Calculated properties

Ag$_{2}$Au$_{2}$SnPbO$_{4}$ (C2), +1% biaxial strain in the (001) plane
functional: DD-r²SCANH
calculated VBM–CBM gap: 1.81 eV